Relaxed structures from a DFT study of these cases:
- an O vacancy with added 2 H near the interface of Al2O3 on Al0.25Ga0.75N(0001)
- an O vacancy near the interface of Al2O3 on Al0.25Ga0.75N(0001)

They can include metastable forms and reference structures, such as a clean host or a free molecule. Learned potentials proposed many of the starting structures, and made any amorphous part.

A periodic cell (Al71Ga56H6N75O78), relaxed in r2SCAN:
286
Lattice="11.4785 0 0 -0.4415 11.47 0 -0.3357 -0.4538 23.5157" pbc="T T T"
N 3.483 0.893 0.021
N 5.571 3.183 0.044
N 2.522 4.009 0.124
N 10.94 4.802 0.12
N 7.836 5.5 0.072
N 0.796 10.095 0.072
N 0.348 1.687 0.202
N 8.714 2.403 0.155
N 4.703 6.297 0.212
N 6.913 8.598 0.194
N 6.528 0.167 0.322
N 1.726 7.087 0.284
N 10.032 7.85 0.338
N 3.939 9.332 0.26
N 9.108 10.929 0.339
Al 5.167 1.463 0.731
Ga 2.173 2.187 0.724
Ga 7.341 3.725 0.692
Ga 10.466 3.011 0.752
Ga 4.315 4.469 0.771
Ga 1.211 5.259 0.81
Ga 9.56 6.005 0.817
Ga 6.532 6.766 0.788
Ga 2.558 10.628 0.766
Ga 10.95 11.343 0.816
Al 8.274 0.724 0.887
Al 3.477 7.577 0.853
Ga 0.346 8.358 0.861
Ga 8.658 9.099 0.909
Al 5.655 9.839 0.867
N 5.16 1.391 2.676
N 2.141 2.168 2.701
N 10.502 2.969 2.705
N 7.386 3.726 2.692
N 4.304 4.49 2.731
N 6.511 6.798 2.743
N 3.386 7.559 2.74
N 2.541 10.665 2.727
N 8.228 0.681 2.766
N 1.226 5.304 2.762
N 9.599 6.014 2.771
N 0.381 8.305 2.802
N 8.712 9.09 2.825
N 5.649 9.89 2.753
N 10.936 11.368 2.758
Al 6.49 0.18 3.346
Al 3.431 0.929 3.336
Ga 5.627 3.191 3.322
Ga 2.535 3.974 3.344
Ga 0.352 1.697 3.354
Ga 8.722 2.474 3.357
Ga 10.936 4.745 3.382
Ga 7.819 5.501 3.364
Ga 4.741 6.283 3.358
Al 1.671 7.044 3.379
Ga 10.056 7.806 3.393
Ga 6.939 8.578 3.415
Ga 3.859 9.363 3.357
Ga 0.798 10.113 3.404
Ga 9.15 10.889 3.402
N 6.509 0.166 5.247
N 3.394 0.885 5.251
N 0.296 1.714 5.31
N 8.771 2.468 5.316
N 5.634 3.205 5.28
N 2.529 3.969 5.297
N 10.912 4.698 5.341
N 7.798 5.538 5.318
N 4.786 6.309 5.317
N 1.655 7.031 5.276
N 10.021 7.833 5.347
N 3.832 9.38 5.309
N 6.978 8.555 5.366
N 0.816 10.118 5.35
N 9.157 10.827 5.357
Ga 8.271 0.672 5.931
Ga 5.164 1.418 5.899
Ga 2.084 2.177 5.934
Al 10.491 2.95 5.948
Ga 7.404 3.725 5.919
Ga 4.308 4.498 5.886
Ga 1.206 5.251 5.944
Ga 9.593 6.017 5.926
Al 6.521 6.801 5.919
Ga 3.419 7.574 5.922
Ga 0.337 8.318 5.944
Al 8.718 9.076 5.95
Ga 5.625 9.857 5.933
Al 2.542 10.623 5.932
Ga 11.376 -0.09 5.961
N 5.151 1.425 7.845
N 4.256 4.483 7.827
N 6.531 6.8 7.809
N 2.561 10.591 7.833
N -0.072 -0.066 7.918
N 8.271 0.694 7.889
N 2.041 2.203 7.903
N 10.485 2.892 7.859
N 7.43 3.689 7.871
N 1.232 5.222 7.914
N 9.604 5.999 7.869
N 3.428 7.611 7.876
N 0.341 8.298 7.894
N 8.731 9.08 7.855
N 5.581 9.856 7.887
Ga 5.617 3.214 8.427
Al 2.542 3.949 8.439
Ga 4.757 6.286 8.41
Ga 6.489 0.181 8.518
Ga 3.388 0.913 8.51
Al 0.316 1.674 8.538
Al 8.736 2.435 8.469
Ga 10.894 4.706 8.506
Ga 7.829 5.508 8.477
Ga 1.679 7.038 8.516
Ga 10.052 7.776 8.513
Ga 6.944 8.599 8.49
Al 3.849 9.364 8.488
Ga 0.796 10.082 8.534
Ga 9.181 10.876 8.503
N 2.596 3.945 10.322
N 4.782 6.256 10.328
N 8.761 2.447 10.352
N 5.584 3.249 10.351
N 7.808 5.516 10.43
N 3.848 9.396 10.389
N 9.202 10.87 10.447
N 6.446 0.191 10.477
N 3.36 0.879 10.475
N 0.282 1.665 10.486
N 10.862 4.681 10.479
N 1.713 7.01 10.501
N 10.063 7.737 10.463
N 6.913 8.669 10.466
N 0.834 10.027 10.496
Ga 7.377 3.688 10.922
Al 4.312 4.52 10.901
Ga 1.228 5.176 10.886
Ga 2.065 2.21 11.05
Ga 6.505 6.826 11.011
Ga 3.525 7.571 10.995
Ga 8.758 9.096 10.995
Al 5.564 9.917 11.045
Ga 8.264 0.669 11.079
Ga 5.115 1.513 11.06
Al 10.439 2.914 11.055
Ga 0.349 8.236 11.149
Al 2.535 10.59 11.097
Ga -0.069 -0.193 11.177
Ga 9.537 5.986 11.176
H 8.294 0.633 12.611
O 4.436 4.624 12.625
H 6.742 7.09 12.636
O 7.318 3.353 12.741
O 1.159 4.962 12.707
O 4.122 7.441 12.761
O 9.112 8.961 12.811
O 5.275 9.969 12.793
O 4.771 1.96 12.884
O 10.389 2.97 12.878
O 2.546 10.778 12.877
O 1.851 2.388 12.97
O 8.988 6.11 13.031
O -0.244 10.737 12.989
O 0.281 7.858 13.054
Al 8.299 7.66 13.62
Al 5.676 3.52 13.698
Al 0.508 3.551 13.657
Al 8.718 2.858 13.764
Al 4.237 5.938 13.827
Al 0.927 6.348 13.783
Al 3.321 2.166 13.944
Al 5.129 8.481 13.859
Al 4.078 10.93 13.879
Al 10.643 9.206 13.95
Al 1.157 11.149 14.165
H 5.839 5.033 14.333
O 8.734 1.276 14.618
O -0.331 5.357 14.58
O 2.544 6.172 14.592
O 6.998 8.571 14.61
Al 9.378 5.699 14.833
O 5.606 0.409 14.891
O 3.178 0.631 14.923
O 4.084 3.455 14.879
O 4.112 9.474 14.932
O 9.012 3.981 15.046
O 5.091 7.023 14.982
O 9.631 7.621 14.981
O 0.501 0.796 15.083
O 6.746 2.865 15.101
O 0.755 9.633 15.105
O 9.511 10.217 15.092
Al 10.218 0.472 15.243
O 0.875 3.355 15.391
Al 7.094 1.112 15.468
O 7.578 5.932 15.625
Al 8.021 9.599 15.774
Al 6.542 7.308 16.04
Al 7.472 4.164 16.159
Al -0.05 4.769 16.32
Al 4.584 0.783 16.4
Al 2.44 6.377 16.357
O 7.289 11.023 16.42
Al 0.584 1.95 16.564
Al 4.341 3.846 16.582
Al 4.029 9.094 16.623
O 2.551 8.118 16.745
O 10.338 1.318 16.767
O 9.817 5.717 16.808
O 0.808 6.202 16.776
Al 1 9.089 16.761
Al 9.643 7.497 16.909
O 7.991 8.246 16.92
O 6.193 1.368 17.096
O 3.825 2.254 17.161
O 5.921 4.419 17.22
O 3.28 5.123 17.279
O 5.35 8.04 17.265
O 10.808 8.794 17.292
O 3.972 10.713 17.367
O -0.165 3.447 17.55
O 8.504 3.734 17.646
Al 9.624 2.413 17.939
Al 7.191 0.292 17.959
O 1.528 1.339 18.008
O 1.561 9.809 18.352
Al 9.08 5.259 18.541
O 8.516 1.127 18.65
Al 3.268 2.245 18.835
O 9.701 7.133 18.845
Al 5.886 4.556 19.037
Al 5.07 7.609 18.968
Al 10.285 9.244 18.962
Al 1.532 -0.076 19.1
O 5.924 10.725 19.129
O 2.111 3.614 19.216
Al 2.921 5.247 19.23
O 8.688 10.035 19.217
O -0.626 10.95 19.174
Al 0.284 3.396 19.338
O 4.647 5.939 19.291
O 1.665 6.577 19.343
O 3.74 8.755 19.283
Al 4.107 10.6 19.262
O 3.393 0.537 19.509
O 10.569 2.094 19.476
O 4.789 3.205 19.539
O 10.638 4.868 19.489
Al 1.937 8.379 19.523
Al 9.864 0.425 19.574
O 7.523 5.132 19.568
Al -0.203 6.597 19.699
Al 7.122 9.609 19.742
O 6.506 8.018 19.824
O 0.103 8.444 19.95
O 1.573 -0.342 21.028
O 6.705 1.999 21.223
O 0.54 3.553 21.22
O 3.033 5.065 21.173
O 3.984 10.541 21.216
O 9.298 0.542 21.298
O 2.036 8.591 21.347
O 3.393 2.222 21.435
Al 5.219 2.865 21.419
O 5.784 4.691 21.43
O 8.925 3.775 21.473
Al 7.58 5.054 21.508
O 10.804 6.302 21.462
O 7.238 9.682 21.513
Al 3.17 0.39 21.557
O 8.012 6.847 21.613
O 4.815 7.566 21.599
O 10.018 9.207 21.637
Al 0.464 9.524 21.639
Al 10.581 4.477 21.721
Al 8.323 2.046 21.775
Al 2.232 3.578 21.755
Al 6.619 7.998 21.768
Al 4.459 5.821 21.861
Al 3.658 8.926 21.911
Al 9.618 7.47 22.028
Al 8.747 10.408 22.037
H 0.005 1.206 22.696
H 6.221 -0.306 22.812
H 1.356 6.655 22.779

A periodic cell (Al71Ga56H6N75O78, charge +1, net moment 1 μB), relaxed in r2SCAN:
286
Lattice="11.4785 0 0 -0.4415 11.47 0 -0.3357 -0.4538 23.5157" pbc="T T T"
N 3.484 0.889 0.023
N 5.571 3.182 0.043
N 2.521 4.006 0.133
N 10.941 4.799 0.129
N 7.835 5.497 0.071
N 0.796 10.094 0.07
N 0.349 1.686 0.206
N 8.715 2.401 0.159
N 4.703 6.294 0.211
N 6.91 8.594 0.192
N 6.529 0.165 0.323
N 1.726 7.084 0.287
N 10.032 7.846 0.333
N 3.937 9.329 0.262
N 9.107 10.923 0.342
Al 5.168 1.462 0.735
Ga 2.174 2.183 0.733
Ga 7.341 3.723 0.697
Ga 10.467 3.008 0.76
Ga 4.316 4.467 0.777
Ga 1.213 5.259 0.819
Ga 9.56 6.004 0.821
Ga 6.531 6.764 0.791
Ga 2.558 10.627 0.771
Ga 10.95 11.342 0.818
Al 8.275 0.721 0.891
Al 3.477 7.575 0.858
Ga 0.346 8.356 0.862
Ga 8.657 9.093 0.911
Al 5.656 9.838 0.869
N 5.164 1.396 2.68
N 2.145 2.171 2.708
N 10.506 2.972 2.713
N 7.389 3.729 2.696
N 4.308 4.493 2.737
N 6.514 6.801 2.746
N 3.389 7.562 2.745
N 2.545 10.67 2.732
N 8.231 0.685 2.77
N 1.231 5.307 2.77
N 9.601 6.017 2.775
N 0.384 8.308 2.803
N 8.714 9.092 2.826
N 5.651 9.894 2.756
N 10.94 11.373 2.76
Al 6.494 0.185 3.349
Al 3.436 0.935 3.343
Ga 5.63 3.195 3.328
Ga 0.357 1.701 3.359
Ga 8.726 2.477 3.361
Ga 2.54 3.978 3.35
Ga 10.94 4.749 3.386
Ga 7.822 5.504 3.367
Ga 4.744 6.286 3.362
Al 1.674 7.048 3.384
Ga 10.059 7.81 3.393
Ga 6.942 8.582 3.416
Ga 3.862 9.367 3.359
Ga 0.801 10.117 3.404
Ga 9.154 10.893 3.402
N 6.514 0.177 5.252
N 3.401 0.898 5.261
N 0.307 1.724 5.318
N 8.778 2.477 5.322
N 5.64 3.215 5.289
N 2.539 3.979 5.306
N 10.921 4.708 5.348
N 7.804 5.547 5.324
N 4.791 6.318 5.324
N 1.661 7.039 5.284
N 10.026 7.841 5.348
N 3.837 9.39 5.314
N 6.982 8.564 5.37
N 0.822 10.128 5.352
N 9.165 10.838 5.359
Ga 8.277 0.682 5.93
Ga 5.172 1.429 5.908
Ga 2.094 2.192 5.944
Al 10.5 2.959 5.949
Ga 7.41 3.734 5.921
Ga 4.316 4.509 5.895
Ga 9.6 6.026 5.925
Al 6.526 6.81 5.92
Ga 3.425 7.584 5.923
Ga 0.342 8.329 5.939
Al 8.724 9.087 5.944
Ga 5.631 9.869 5.929
Al 2.548 10.635 5.931
Ga 11.384 -0.079 5.96
Ga 1.217 5.257 5.95
N 4.27 4.5 7.842
N 6.535 6.814 7.815
N 2.568 10.611 7.835
N -0.061 -0.048 7.922
N 8.28 0.708 7.893
N 5.162 1.444 7.862
N 2.059 2.228 7.925
N 10.499 2.907 7.863
N 7.439 3.701 7.879
N 1.248 5.229 7.931
N 9.614 6.011 7.873
N 3.433 7.627 7.883
N 0.345 8.316 7.893
N 8.74 9.096 7.852
N 5.59 9.875 7.888
Ga 5.628 3.235 8.439
Ga 4.761 6.303 8.416
Ga 6.502 0.195 8.519
Ga 3.398 0.928 8.515
Al 0.333 1.692 8.537
Al 8.75 2.449 8.463
Al 2.568 3.97 8.471
Ga 10.907 4.719 8.504
Ga 7.837 5.522 8.47
Ga 1.678 7.054 8.504
Ga 10.056 7.792 8.502
Ga 6.953 8.616 8.476
Al 3.856 9.385 8.478
Ga 0.805 10.099 8.528
Ga 9.192 10.892 8.494
N 8.784 2.465 10.349
N 4.78 6.29 10.345
N 5.605 3.274 10.377
N 2.645 3.982 10.38
N 7.81 5.533 10.43
N 3.856 9.425 10.38
N 9.215 10.889 10.443
N 6.462 0.207 10.492
N 3.376 0.898 10.492
N 0.309 1.688 10.492
N 10.878 4.699 10.487
N 1.7 7.032 10.491
N 10.062 7.756 10.458
N 6.925 8.688 10.453
N 0.845 10.048 10.498
Ga 7.408 3.702 10.916
Ga 1.239 5.201 10.89
Al 10.463 2.929 11.046
Al 4.371 4.56 10.96
Ga 6.512 6.852 10.994
Ga 3.501 7.609 10.957
Ga 8.762 9.116 10.982
Al 5.576 9.925 11.033
Ga 8.286 0.688 11.072
Ga 5.13 1.528 11.052
Ga 2.089 2.233 11.062
Ga 0.344 8.26 11.131
Al 2.545 10.607 11.102
Ga -0.058 -0.169 11.164
Ga 9.542 6.003 11.154
H 8.347 0.686 12.606
H 6.675 7.146 12.624
O 7.363 3.327 12.744
O 4.675 4.763 12.713
O 1.183 4.998 12.725
O 3.943 7.494 12.766
O 9.099 8.981 12.809
O 5.287 9.913 12.786
O 4.775 2.041 12.88
O 10.424 2.968 12.875
O 2.562 10.779 12.894
O 1.889 2.429 12.992
O 8.956 6.104 13.014
O 0.233 7.886 13.049
O -0.242 10.767 12.981
Al 8.309 7.666 13.607
Al 8.777 2.812 13.742
Al 5.737 3.453 13.66
Al 0.531 3.561 13.664
Al 3.981 6.019 13.784
Al 0.833 6.378 13.783
Al 5.146 8.404 13.815
Al 10.64 9.249 13.921
Al 4.092 10.838 13.885
Al 3.35 2.208 13.981
Al 1.156 11.182 14.163
H 6.495 5.104 14.35
O 8.724 1.252 14.632
O -0.371 5.34 14.578
O 2.413 6.213 14.649
O 6.968 8.509 14.611
O 4.146 3.59 14.849
Al 9.339 5.662 14.808
O 5.587 0.385 14.857
O 3.17 0.672 14.942
O 5.117 6.84 14.855
O 4.148 9.383 14.938
O 9.007 3.929 15.048
O 9.583 7.576 14.985
O 0.478 0.809 15.07
O 6.704 2.844 15.111
O 0.744 9.666 15.101
O 9.491 10.184 15.094
Al 10.205 0.439 15.261
O 0.875 3.363 15.401
Al 7.082 1.064 15.456
O 7.484 5.825 15.517
Al 8.006 9.536 15.785
Al 6.495 7.245 16.008
Al 7.487 4.072 16.203
Al -0.114 4.732 16.324
Al 4.568 0.773 16.388
Al 2.329 6.368 16.428
O 7.27 10.97 16.41
Al 0.571 1.938 16.564
Al 4.339 3.882 16.595
Al 3.981 9.067 16.642
O 2.479 8.114 16.745
O 10.334 1.272 16.784
O 9.711 5.678 16.781
O 0.701 6.166 16.846
Al 0.96 9.133 16.764
Al 9.636 7.461 16.921
O 7.944 8.146 16.901
O 6.192 1.333 17.074
O 3.827 2.273 17.125
O 5.928 4.423 17.232
O 5.286 7.946 17.203
O 3.253 5.135 17.279
O 10.771 8.799 17.277
O 3.954 10.702 17.343
O -0.203 3.411 17.546
O 8.492 3.683 17.672
Al 7.189 0.26 17.951
O 1.53 1.33 17.993
Al 9.626 2.374 17.955
O 1.544 9.82 18.349
O 8.508 1.097 18.649
Al 9.065 5.234 18.559
Al 3.26 2.239 18.811
O 9.702 7.105 18.823
Al 5.059 7.584 18.946
Al 10.277 9.234 18.965
Al 1.523 -0.073 19.11
Al 5.879 4.545 19.067
O 5.909 10.701 19.112
O 2.098 3.603 19.197
O 3.732 8.746 19.224
O 8.673 10.01 19.19
O -0.635 10.937 19.184
Al 0.274 3.382 19.344
Al 2.914 5.229 19.254
O 4.637 5.922 19.292
O 1.673 6.567 19.34
Al 4.094 10.592 19.256
O 3.392 0.538 19.492
O 10.567 2.069 19.488
O 4.773 3.192 19.528
O 10.637 4.852 19.469
Al 1.93 8.373 19.512
Al 9.852 0.403 19.585
O 7.521 5.119 19.572
Al -0.2 6.577 19.684
Al 7.112 9.594 19.74
O 6.492 8.004 19.798
O 0.099 8.425 19.931
O 1.572 -0.341 21.025
O 6.702 1.998 21.218
O 0.539 3.548 21.22
O 3.029 5.048 21.176
O 3.973 10.527 21.199
O 9.282 0.524 21.299
O 2.035 8.592 21.331
O 3.39 2.214 21.44
Al 5.213 2.853 21.429
O 5.779 4.683 21.414
O 10.796 6.288 21.448
O 8.927 3.768 21.474
Al 7.58 5.045 21.52
O 7.235 9.665 21.504
Al 3.168 0.385 21.563
O 8.007 6.842 21.605
O 4.806 7.562 21.588
O 10.017 9.199 21.622
Al 0.463 9.523 21.64
Al 10.581 4.468 21.738
Al 8.319 2.039 21.78
Al 2.227 3.565 21.771
Al 6.612 7.987 21.767
Al 4.454 5.815 21.863
Al 3.652 8.92 21.919
Al 9.616 7.461 22.023
Al 8.741 10.394 22.043
H 0.008 1.207 22.7
H 6.223 -0.306 22.813
H 1.356 6.649 22.781

A periodic cell (Al71Ga56H6N75O78, charge -1, net moment 1 μB), relaxed in r2SCAN:
286
Lattice="11.4785 0 0 -0.4415 11.47 0 -0.3357 -0.4538 23.5157" pbc="T T T"
N 3.486 0.892 0.012
N 5.57 3.183 0.029
N 8.714 2.402 0.147
N 2.522 4.008 0.118
N 10.941 4.803 0.115
N 7.837 5.5 0.061
N 0.796 10.095 0.063
N 0.349 1.688 0.193
N 4.703 6.297 0.204
N 6.912 8.598 0.187
N 6.528 0.167 0.316
N 1.728 7.087 0.277
N 10.032 7.851 0.331
N 3.941 9.331 0.256
N 9.108 10.93 0.334
Al 5.168 1.463 0.726
Ga 2.174 2.185 0.723
Ga 10.467 3.01 0.75
Ga 7.341 3.726 0.69
Ga 4.315 4.468 0.769
Ga 1.212 5.26 0.81
Ga 9.56 6.006 0.816
Ga 6.533 6.766 0.786
Ga 2.558 10.629 0.764
Ga 10.952 11.345 0.814
Al 8.274 0.724 0.885
Al 3.477 7.577 0.851
Ga 0.347 8.357 0.859
Ga 8.658 9.099 0.908
Al 5.657 9.84 0.865
N 5.161 1.391 2.669
N 2.143 2.167 2.697
N 10.502 2.969 2.7
N 7.385 3.726 2.686
N 4.305 4.49 2.725
N 6.511 6.799 2.739
N 3.386 7.559 2.736
N 5.65 9.891 2.749
N 2.542 10.666 2.723
N 8.226 0.682 2.762
N 1.227 5.305 2.759
N 9.598 6.015 2.768
N 0.382 8.306 2.798
N 8.712 9.091 2.822
N 10.936 11.369 2.755
Al 6.491 0.18 3.345
Al 3.433 0.929 3.335
Ga 5.627 3.192 3.322
Ga 2.536 3.974 3.344
Ga 0.352 1.698 3.354
Ga 8.723 2.475 3.357
Ga 10.936 4.745 3.382
Ga 7.818 5.501 3.365
Ga 4.741 6.282 3.359
Al 1.672 7.045 3.379
Ga 10.056 7.807 3.394
Ga 6.94 8.578 3.415
Ga 3.859 9.363 3.357
Ga 0.798 10.114 3.404
Ga 9.15 10.89 3.403
N 6.511 0.165 5.245
N 3.395 0.884 5.25
N 0.296 1.714 5.31
N 8.772 2.468 5.315
N 5.635 3.204 5.28
N 2.532 3.969 5.296
N 10.912 4.698 5.341
N 7.798 5.539 5.319
N 4.788 6.31 5.317
N 1.656 7.032 5.274
N 10.021 7.834 5.348
N 3.833 9.38 5.309
N 6.979 8.554 5.367
N 0.817 10.119 5.351
N 9.157 10.826 5.357
Ga 8.271 0.673 5.933
Ga 5.165 1.417 5.901
Ga 2.085 2.177 5.934
Al 10.491 2.949 5.949
Ga 7.405 3.725 5.921
Ga 4.309 4.498 5.888
Ga 1.208 5.25 5.944
Ga 9.593 6.017 5.928
Al 6.522 6.801 5.921
Ga 3.419 7.574 5.924
Ga 0.338 8.318 5.945
Ga 5.625 9.857 5.934
Al 2.543 10.623 5.932
Ga 11.376 -0.09 5.963
Al 8.718 9.076 5.952
N 5.151 1.426 7.849
N 4.256 4.483 7.832
N 6.531 6.801 7.813
N 2.562 10.591 7.835
N -0.071 -0.065 7.922
N 8.27 0.695 7.893
N 2.041 2.204 7.907
N 10.484 2.891 7.86
N 7.431 3.689 7.876
N 1.234 5.221 7.917
N 9.605 5.999 7.873
N 3.428 7.613 7.88
N 0.342 8.299 7.898
N 8.731 9.082 7.858
N 5.58 9.858 7.891
Ga 5.618 3.215 8.43
Al 2.543 3.949 8.441
Ga 4.756 6.287 8.413
Ga 6.489 0.181 8.521
Ga 3.388 0.912 8.511
Al 0.316 1.676 8.538
Al 8.737 2.435 8.471
Ga 10.896 4.705 8.507
Ga 7.83 5.509 8.48
Ga 1.679 7.037 8.52
Ga 10.052 7.776 8.515
Ga 6.944 8.6 8.491
Al 3.849 9.365 8.49
Ga 0.797 10.082 8.536
Ga 9.181 10.877 8.504
N 2.599 3.944 10.328
N 4.783 6.257 10.334
N 8.761 2.447 10.355
N 5.585 3.249 10.358
N 7.809 5.517 10.437
N 3.85 9.397 10.394
N 6.448 0.191 10.484
N 3.363 0.878 10.481
N 0.282 1.666 10.49
N 10.862 4.679 10.485
N 1.713 7.009 10.51
N 10.062 7.738 10.469
N 6.913 8.671 10.471
N 0.836 10.028 10.502
N 9.203 10.871 10.451
Ga 7.378 3.689 10.924
Al 4.313 4.521 10.903
Ga 1.227 5.174 10.887
Ga 2.066 2.209 11.047
Ga 6.506 6.828 11.01
Ga 3.524 7.572 10.998
Ga 8.759 9.097 10.995
Al 5.564 9.917 11.047
Ga 8.266 0.67 11.08
Ga 5.117 1.512 11.063
Al 10.44 2.914 11.055
Al 2.536 10.589 11.1
Ga -0.068 -0.191 11.177
Ga 9.539 5.986 11.179
Ga 0.35 8.236 11.153
H 8.296 0.646 12.614
O 4.434 4.623 12.63
H 6.741 7.1 12.642
O 7.319 3.354 12.747
O 1.154 4.956 12.713
O 4.12 7.44 12.768
O 9.106 8.965 12.818
O 5.276 9.966 12.798
O 4.776 1.961 12.892
O 10.391 2.966 12.883
O 2.547 10.778 12.883
O 1.854 2.381 12.976
O 8.979 6.111 13.041
O -0.246 10.737 12.995
O 0.275 7.86 13.067
Al 8.29 7.662 13.618
Al 0.514 3.538 13.653
Al 5.678 3.521 13.7
Al 8.723 2.858 13.763
Al 4.233 5.937 13.83
Al 0.922 6.346 13.782
Al 3.326 2.166 13.946
Al 5.128 8.478 13.861
Al 10.64 9.206 13.949
Al 4.079 10.927 13.881
Al 1.156 11.151 14.164
H 5.839 5.031 14.338
O 8.733 1.279 14.624
O -0.336 5.368 14.59
O 2.538 6.17 14.597
O 6.993 8.571 14.618
Al 9.372 5.702 14.835
O 5.606 0.405 14.895
O 3.179 0.633 14.93
O 4.081 3.457 14.884
O 4.11 9.472 14.935
O 9.008 3.982 15.047
O 5.088 7.02 14.987
O 9.621 7.624 14.988
O 0.5 0.799 15.082
O 6.74 2.864 15.109
O 0.756 9.639 15.111
O 9.51 10.217 15.097
Al 10.218 0.472 15.242
O 0.87 3.357 15.391
Al 7.093 1.113 15.471
O 7.574 5.931 15.636
Al 8.02 9.597 15.778
Al 6.539 7.308 16.044
Al 7.469 4.162 16.162
Al -0.056 4.768 16.32
Al 4.581 0.782 16.401
Al 2.435 6.372 16.361
O 7.289 11.023 16.421
Al 0.582 1.95 16.564
Al 4.343 3.845 16.586
Al 4.024 9.091 16.626
O 2.546 8.114 16.746
O 10.337 1.313 16.768
O 9.813 5.72 16.813
O 0.808 6.191 16.794
Al 0.998 9.094 16.763
Al 9.639 7.499 16.911
O 7.987 8.247 16.927
O 6.191 1.365 17.099
O 3.824 2.254 17.165
O 5.921 4.415 17.227
O 3.283 5.123 17.278
O 5.347 8.039 17.265
O 10.808 8.794 17.292
O 3.972 10.711 17.365
O -0.171 3.442 17.547
O 8.503 3.731 17.646
Al 9.625 2.412 17.938
Al 7.192 0.291 17.96
O 1.524 1.336 18.004
O 1.563 9.811 18.35
Al 9.079 5.259 18.54
O 8.516 1.129 18.648
Al 3.273 2.247 18.842
O 9.701 7.143 18.847
Al 5.887 4.556 19.045
Al 5.071 7.608 18.969
Al 10.281 9.237 18.966
Al 1.531 -0.077 19.099
O 5.923 10.724 19.127
O 2.11 3.614 19.204
Al 2.921 5.245 19.228
O 8.685 10.037 19.203
O -0.627 10.945 19.173
Al 0.283 3.398 19.335
O 4.647 5.939 19.288
O 1.67 6.577 19.344
O 3.741 8.755 19.273
Al 4.106 10.599 19.261
O 3.395 0.536 19.502
O 10.571 2.091 19.473
O 4.788 3.205 19.538
O 10.64 4.872 19.477
Al 1.94 8.379 19.521
Al 9.864 0.422 19.57
O 7.526 5.135 19.564
Al -0.199 6.596 19.695
Al 7.124 9.608 19.738
O 6.51 8.017 19.818
O 0.109 8.443 19.945
O 1.575 -0.343 21.02
O 6.708 2.002 21.209
O 0.541 3.558 21.212
O 3.036 5.06 21.166
O 3.985 10.539 21.208
O 9.296 0.54 21.29
O 2.041 8.593 21.341
O 3.388 2.221 21.422
Al 5.221 2.863 21.424
O 5.786 4.692 21.416
O 8.928 3.775 21.464
Al 7.583 5.055 21.51
O 10.804 6.301 21.454
O 7.24 9.682 21.506
Al 3.17 0.389 21.556
O 8.014 6.849 21.606
O 4.815 7.567 21.587
O 10.016 9.206 21.621
Al 0.466 9.524 21.636
Al 10.582 4.477 21.725
Al 8.324 2.046 21.771
Al 2.231 3.578 21.756
Al 6.621 7.998 21.767
Al 4.46 5.821 21.857
Al 3.66 8.926 21.911
Al 9.619 7.471 22.024
Al 8.748 10.409 22.035
H 0.007 1.206 22.686
H 6.221 -0.307 22.806
H 1.357 6.655 22.772
